Computed values

When SnGeSi10 [#8] is calculated with PBEsol (remark: doubtful: it includes the strain energy of another functional's geometry), the formation energy is 0.05 eV/atom.